{"formula": "Fm-3m Al(111) on P-31m SrSb2O6(10-11)", "xc": "r²SCAN+rVV10", "remark": "this method failed a lab check: work of separation", "work of separation [J/m²]": 1.95}
{"formula": "cubic NaBr(100)/cubic AlSb(100) interface, fit 2", "xc": "r²SCAN+rVV10", "work of separation [J/m²]": 0.249, "shortest distance across [Å]": 2.53, "interface dipole [eV]": -0.911}
{"formula": "Fm-3m Ag(110) on R-3m PtCoO2(01-12), fit 2", "xc": "r²SCAN+rVV10", "work of separation [J/m²]": 1.66, "shortest distance across [Å]": 2.50, "contact potential [eV]": -0.829}
{"formula": "hexagonal WC(10-10)/cubic PrHg(100) interface", "xc": "r²SCAN+rVV10", "work of separation [J/m²]": 3.59, "shortest distance across [Å]": 2.36, "contact potential [eV]": 2.38}
{"formula": "Fm-3m SrSe(100) on I4/mcm KInTe2(211)", "xc": "r²SCAN+rVV10", "work of separation [J/m²]": 0.383, "shortest distance across [Å]": 2.74, "interface dipole [eV]": -0.595}
{"formula": "cubic HfIr3(110)/rhombohedral LaAlO3(10-14) interface", "xc": "r²SCAN+rVV10", "remark": "this method failed a lab check: work of separation", "work of separation [J/m²]": 2.33}
{"formula": "cubic CaO(100)/cubic TbN(100) interface, fit 2", "xc": "r²SCAN+rVV10", "work of separation [J/m²]": 0.540, "shortest distance across [Å]": 2.57, "interface dipole [eV]": -0.607}
{"formula": "rhombohedral BaTiO3(11-20)/cubic Mg2Ge(111) interface", "xc": "r²SCAN+rVV10", "work of separation [J/m²]": 0.988, "shortest distance across [Å]": 1.93, "interface dipole [eV]": 0.323}
{"formula": "P21/c ZrO2(110) on R-3c TeO3(11-20)", "xc": "r²SCAN+rVV10", "work of separation [J/m²]": 2.23, "shortest distance across [Å]": 1.96, "interface dipole [eV]": -4.05}
{"formula": "cubic InAs(110)/tetragonal ThOTe(001) interface", "xc": "r²SCAN+rVV10", "work of separation [J/m²]": 0.345, "shortest distance across [Å]": 3.05, "interface dipole [eV]": 0.0819}
{"formula": "cubic RbF(100)/tetragonal ZnIn2Se4(100) interface", "xc": "r²SCAN+rVV10", "work of separation [J/m²]": 0.146, "shortest distance across [Å]": 3.41, "interface dipole [eV]": -0.278}
{"formula": "cubic BaZrO3(100)/cubic GaAs(100) interface, fit 2", "xc": "r²SCAN+rVV10", "work of separation [J/m²]": 1.23, "shortest distance across [Å]": 1.89, "interface dipole [eV]": -0.953}
{"formula": "tetragonal Hf3Si2(110)/cubic CaO(100) interface, fit 2", "xc": "r²SCAN+rVV10", "remark": "this method failed a lab check: work of separation", "work of separation [J/m²]": 1.37}
{"formula": "cubic Rb2PbCl6(100)/cubic Cs2SnCl6(100) interface, fit 3", "xc": "r²SCAN+rVV10", "work of separation [J/m²]": 0.547, "shortest distance across [Å]": 3.59, "interface dipole [eV]": 0.379}
{"formula": "cubic Pd(100)/rhombohedral Pd20Te7(01-12) interface", "xc": "r²SCAN+rVV10", "work of separation [J/m²]": 2.84, "shortest distance across [Å]": 2.47, "contact potential [eV]": 0.464}
{"formula": "tetragonal Sr3Ti2O7(001)/rhombohedral SrCN2(01-12) interface", "xc": "r²SCAN+rVV10", "work of separation [J/m²]": 0.632, "shortest distance across [Å]": 2.66, "interface dipole [eV]": -0.872}
{"formula": "tetragonal TiAl3(101)/tetragonal Pt2Si(101) interface", "xc": "r²SCAN+rVV10", "work of separation [J/m²]": 3.63, "shortest distance across [Å]": 2.37, "contact potential [eV]": -0.574}
{"formula": "Fm-3m CoSi2(111) on Fm-3m DyH2(111)", "xc": "r²SCAN+rVV10", "work of separation [J/m²]": 2.88, "shortest distance across [Å]": 2.91, "contact potential [eV]": 2.22}
{"formula": "Fd-3m ZnGa2O4(110) on Imma MgB7(010)", "xc": "r²SCAN+rVV10", "work of separation [J/m²]": 3.10, "shortest distance across [Å]": 1.49, "interface dipole [eV]": 0.676}
{"formula": "cubic TiN(100)/trigonal CaMg2N2(0001) interface", "xc": "r²SCAN+rVV10", "remark": "this method failed a lab check: work of separation", "work of separation [J/m²]": 1.30}
{"formula": "hexagonal MoSe2(0001)/cubic ZnSe(110) interface", "xc": "r²SCAN+rVV10", "work of separation [J/m²]": 0.245, "shortest distance across [Å]": 3.53, "interface dipole [eV]": -0.0165}
{"formula": "cubic SrS(100)/cubic PbTiO3(100) interface", "xc": "r²SCAN+rVV10", "work of separation [J/m²]": 0.741, "shortest distance across [Å]": 2.48, "interface dipole [eV]": -0.457}
{"formula": "I41/amd LuPO4(100) on R-3m KHoS2(0001)", "xc": "r²SCAN+rVV10", "work of separation [J/m²]": 0.203, "shortest distance across [Å]": 2.88, "interface dipole [eV]": 0.460}
{"formula": "cubic Cu(100)/cubic Cu3Au(100) interface, fit 3", "xc": "r²SCAN+rVV10", "work of separation [J/m²]": 4.20, "shortest distance across [Å]": 2.49, "contact potential [eV]": -0.0765}